a-Si4O5N2, one NH3 molecule, bottleneck of one cell, d(center–nearest atom) = 2.31 Å in the unperturbed host, guest–host d_min = 1.96 Å for H···O by rev-vdW-DF2 on r2SCAN+rVV10 geometries (remark: not checked against measurements; a learned potential made the glass; one of the path's saddles is unconfirmed, so the barrier may be too low) → permeation energy barrier ΔE_perm (top of the easiest pathway through the glass, with the free gas as zero) 0.41 eV, percolation barrier for diffusion through the glass, measured from the deepest site 1.51 eV
a-SiC:H with 42 at.% H (modeled as Si40C44H60), one Xe atom, bottleneck of one cell, d(center–nearest atom) = 1.45 Å in the unperturbed host, guest–host d_min = 2.53 Å for Xe···H by rev-vdW-DF2 on r2SCAN+rVV10 geometries (remark: not checked against measurements; the glass is a bond-switching model) → permeation energy barrier ΔE_perm (top of the easiest pathway through the glass, with the free gas as zero) 2.15 eV, percolation barrier for diffusion through the glass, measured from the deepest site 2.02 eV
OSG (SiCOH) with one methyl group per Si atom (modeled as Si22C22O33H66), one H2 molecule by r2SCAN on r2SCAN+rVV10 geometries (remark: not checked against measurements; the glass is a bond-switching model) → median of E_TS − E_gas for permeation over 5 cells (TS: highest point of the easiest path through the glass, gas: free-gas reference state) 0.21 eV, migration barrier from the lowest-energy site to the highest saddle point on the most favorable path through the glass, median across 5 simulation cells 0.24 eV
amorphous SiOCN (hydrogen content 11 at.%, cell composition Si40O40N18C10H14), one HCl molecule by rev-vdW-DF2 on r2SCAN+rVV10 geometries (remark: not checked against measurements; the glass is a bond-switching model; for the intact gas, which may also react with the glass) → median of E_TS − E_gas for permeation over 5 cells (TS: highest point of the easiest path through the glass, gas: free-gas reference state) 1.15 eV, migration barrier from the lowest-energy site to the highest saddle point on the most favorable path through the glass, median across 5 simulation cells 1.71 eV